ordered Ba0.75Ca0.25O [Pm-3m, no. 221] by DFT-HSE06 => bulk modulus B_0 83 GPa
AlB2PAs2 [Imm2, no. 44] by DFT-PBEsol => bulk modulus B_0 116 GPa
Si2Ge3C3 [Cm] by DFT-r2SCAN => bulk modulus B_0 152 GPa
TiTaAl4 [Cmcm, no. 63] by MACE-MPA-0 (machine-learned potential) => bulk modulus B_0 145 GPa
Co10Ni3Pt3 [Imm2, no. 44] by EAM (force field) => bulk modulus B_0 185 GPa
TiV2Mo [F-43m, no. 216] by PET-MAD-S 1.6 (machine-learned potential) => bulk modulus B_0 149 GPa
RbCoBiCl6 [P312, no. 149] by SevenNet-0 (machine-learned potential) => bulk modulus B_0 19 GPa
ordered Ga2Te2.5Se0.5 [P1, no. 1] by PET-OMat-S+D3(BJ) (machine-learned potential) => bulk modulus B_0 29 GPa
Ag3Cu2Al3 [R3m, no. 160] by EAM (force field) => bulk modulus B_0 106 GPa
Li2TlAsSe4 [I-42m, no. 121] by SevenNet-0 (machine-learned potential) (remark: doubtful: it relaxed to a cell whose proportions differ from the given one's by over 8%) => bulk modulus B_0 18 GPa
Co2NiAl4 [R3m, no. 160] by SevenNet-l3i5 (machine-learned potential) => bulk modulus B_0 145 GPa
Ti2V3Si4 [P2_1/c, no. 14] by DFT-PBEsol => bulk modulus B_0 182 GPa
TiVAl2 [I4/mmm, no. 139] by PET-OMat-S (machine-learned potential) => bulk modulus B_0 145 GPa
BaSr2Fe2Si4O14 [C2, no. 5] by MACE-MPA-0 (machine-learned potential) => bulk modulus B_0 101 GPa
Ta5Mo3 [C2/m] by EAM (force field) => bulk modulus B_0 213 GPa
NiAs-type nickel(II) telluride [P6_3/mmc, no. 194] by DFT-r2SCAN => bulk modulus B_0 106 GPa; vs measured: bulk modulus 103 GPa
Mg2LaPd [Cmcm, no. 63] by SevenNet-l3i5 (machine-learned potential) => bulk modulus B_0 52 GPa
Mg3MoN3 [Cmcm, no. 63] by PET-OMAD-S (machine-learned potential) => bulk modulus B_0 123 GPa
CaNi2Ga [P6_3/mmc, no. 194] by MACE-MPA-0 (machine-learned potential) => bulk modulus B_0 66 GPa
ordered Ga0.75Al0.25BN2 [P3m1, no. 156] by MACE-MPA-0 (machine-learned potential) => bulk modulus B_0 251 GPa
ordered Sr0.75Ca0.25S [P4/mmm, no. 123] by MACE-MPA-0 (machine-learned potential) => bulk modulus B_0 51 GPa
ordered Rb0.5K0.25Na0.25PbSb [Cm, no. 8] by PET-MAD-S 1.6+D3(BJ) (machine-learned potential) => bulk modulus B_0 23 GPa
MgPd2In [P4/mmm, no. 123] by PET-OMAD-S (machine-learned potential) => bulk modulus B_0 115 GPa
Cr3MoB4 [Cm, no. 8] by PET-OMat-S (machine-learned potential) => bulk modulus B_0 271 GPa